Q: What does PBE give for tetragonal CaTiO2S (P4/mmm, tetragonal)?
A: The energy of formation is -2.47 eV/atom.

Task: estimate the LDA result for Sr2Mn2O5 (P4/mmm) (spins ferromagnetic).
Answer: energy of formation -2.55 eV/atom

Q: What does r2SCAN give for La4S5O (Cm) (remark: doubtful: it includes the strain energy of another functional's geometry)?
A: The energy of formation is -2.70 eV/atom.

Q: What does SCAN give for tetragonal Ti4IrAu3 (P4/mmm, tetragonal) (remark: doubtful: it includes the strain energy of another functional's geometry)?
A: The energy of formation is -0.66 eV/atom.

Task: estimate the PBEsol result for ZrO2 (Pbcn).
Answer: energy of formation -3.49 eV/atom
Measurements on ZrO2 (phase not stated) find a formation enthalpy of -1101.3 kJ/mol, or -3.8047 eV/atom (298 K).

Task: estimate the RPBE result for rhombohedral GaAlPSb (R3m, rhombohedral) (remark: doubtful: it includes the strain energy of another functional's geometry).
Answer: energy of formation -0.26 eV/atom

Task: estimate the PET-MAD-S 1.6 (machine-learned potential) result for GaBP2 (P-6m2) (remark: doubtful: it includes the strain energy of another functional's geometry).
Answer: energy of formation 0.39 eV/atom

Task: estimate the PW91 result for monoclinic CdHg5S6 (C2, monoclinic) (remark: doubtful: it includes the strain energy of another functional's geometry).
Answer: energy of formation -0.19 eV/atom

Task: estimate the PBE result for tetragonal Zr5MnSb9 (P4/n, tetragonal).
Answer: energy of formation -0.50 eV/atom

Q: What does PBE give for trigonal TaWMoP3 (P3m1, trigonal) (remark: doubtful: it includes the strain energy of another functional's geometry)?
A: The energy of formation is -0.65 eV/atom.

Q: What does PW91 give for monoclinic Y2HfSiO7 (Cm, monoclinic) (remark: doubtful: it includes the strain energy of another functional's geometry)?
A: The energy of formation is -3.46 eV/atom.

Task: estimate the LDA result for Ta2Nb3P5 (C2/m) (remark: doubtful: it includes the strain energy of another functional's geometry).
Answer: energy of formation -0.65 eV/atom

Task: estimate the r2SCAN+rVV10 result for hexagonal Zr6AlSiC4 (P-6m2, hexagonal) (remark: doubtful: it includes the strain energy of another functional's geometry).
Answer: energy of formation -0.94 eV/atom

Task: estimate the PBE result for monoclinic monostrontium ruthenate (SrRuO3) (C2/m, monoclinic).
Answer: energy of formation -1.79 eV/atom

Task: estimate the PBEsol result for rock-salt gallium(III) phosphide (Fm-3m, cubic).
Answer: energy of formation -0.06 eV/atom
Experimentally, GaP (cubic, F-43m) has a formation enthalpy of -102.5 kJ/mol (298 K).

Q: What does WC give for hexagonal Au2Cu (P63/mmc, hexagonal) (remark: doubtful: it includes the strain energy of another functional's geometry)?
A: The energy of formation is 0.01 eV/atom.

Task: estimate the AM05 result for trigonal Pb3S2Se (P-3m1, trigonal).
Answer: energy of formation -0.59 eV/atom

Task: estimate the MACE-MPA-0+D3(BJ) (machine-learned potential) result for monoclinic YSc4InN6 (C2/m, monoclinic).
Answer: energy of formation -1.69 eV/atom

Q: What does PET-OMat-S (machine-learned potential) give for trigonal PtCo2Ni (P3m1, trigonal)?
A: The energy of formation is 0.01 eV/atom.

Task: estimate the PBE result for cubic Ni2AgTe4 (Fd-3m, cubic) (remark: doubtful: it includes the strain energy of another functional's geometry).
Answer: energy of formation 0.03 eV/atom

Task: estimate the vdW-DF2 result for WTiO4 (P-6m2) (remark: doubtful: it includes the strain energy of another functional's geometry).
Answer: energy of formation -2.46 eV/atom

Q: What does r2SCAN give for tetragonal TaW4Ru3 (P4/mmm, tetragonal)?
A: The energy of formation is 0.09 eV/atom.

Task: estimate the PBEsol result for monoclinic VSnSe4 (P2/m, monoclinic) (remark: doubtful: it includes the strain energy of another functional's geometry).
Answer: energy of formation -0.48 eV/atom

Q: What does PET-OMat-S (machine-learned potential) give for SbVTe4 (P-6m2) (remark: doubtful: it includes the strain energy of another functional's geometry)?
A: The energy of formation is -0.04 eV/atom.